First-principles data

tetragonal Ga1 In3 Sc4 Sr4 in I4mm was studied in DFT-HSE06, where its highest zone-centre vibration of the computed cell equals 234.4 cm⁻¹ and its energy of mixing from SrScIn and SrScGa in the P4/nmm structure equals 3.815 meV/atom.
Within DFT-HSE06, cinnabar-type mercury selenide in P3_121 is found to have a highest zone-centre vibration of the computed cell of 238.3 cm⁻¹.
Within DFT (LDA), γ-H4NBr is found to have a highest zone-centre vibration of the computed cell of 3039 cm⁻¹.
Within DFT-r2SCAN, Y3InO6 in R3 is found to have a highest zone-centre vibration of the computed cell of 590.2 cm⁻¹ and an energy of mixing from In2O3 and Y2O3 in the R-3c structure of 15.57 meV/atom.
InFeF6 in P-1 (-1.5% uniaxial strain along [11-20]) was studied in DFT-r2SCAN, where its highest zone-centre vibration of the computed cell equals 609.6 cm⁻¹ and its largest spin moment on one atom equals 4.189 μB.
CdHg3Zn2Se6 in P1 was studied in DFT-r2SCAN, where its highest zone-centre vibration of the computed cell equals 208.9 cm⁻¹ and its energy of mixing from Cd2ZnSe3 and Hg2ZnSe3 in the Imm2 structure equals 0.819 meV/atom.
Within DFT-PBEsol, monoclinic Ba10 P7 Sb1 in C2 is found to have a highest zone-centre vibration of the computed cell of 367.4 cm⁻¹ and an energy of mixing from Ba5P4 and Ba5Sb4 in the Cmce structure of 16.47 meV/atom.
Within DFT-r2SCAN, Na2BrCl in Cmmm is found to have a highest zone-centre vibration of the computed cell of 212.4 cm⁻¹.
monoclinic Cd2 Mg1 Se2 Te1 in Cm was studied in DFT-HSE06, where its highest zone-centre vibration of the computed cell equals 301.2 cm⁻¹.
Within MACE-MPA-0 (machine-learned potential), ZrTaIrSi2 in F222 is found to have a highest zone-centre vibration of the computed cell of 495.2 cm⁻¹.
orthorhombic Bi1 Li2 Rb1 in Pmmn was studied in PBEsol+SOC (remark: doubtful: differences from other cells or methods may come from unequal k-meshes, smearings or other settings), where its highest zone-centre vibration of the computed cell equals 367.9 cm⁻¹.
cubic zirconium disulfide (ZrS2) in Fd-3m was studied in SevenNet-0 (machine-learned potential), where its highest zone-centre vibration of the computed cell equals 320.3 cm⁻¹.
orthorhombic Ga3 Ta1 in Fmmm was studied in MACE-MPA-0 (machine-learned potential), where its highest zone-centre vibration of the computed cell equals 230.9 cm⁻¹.
Within MACE-MPA-0 (machine-learned potential), rhombohedral Cr1 Rb1 S2 in R3m is found to have a highest zone-centre vibration of the computed cell of 308.7 cm⁻¹.
Within DFT-r2SCAN, chalcopyrite CuGaS2 in I-42d is found to have a highest zone-centre vibration of the computed cell of 360.7 cm⁻¹.
tetragonal iron dioxide (FeO2) in P4_2nm (+0.8% uniaxial strain along [100]) was studied in DFT-r2SCAN, where its highest zone-centre vibration of the computed cell equals 776.4 cm⁻¹, its largest spin moment on one atom equals 1.717 μB, its energy relative to the unstrained cell equals 0.280 meV/atom and its uniaxial stress, positive in tension equals 1.257 GPa.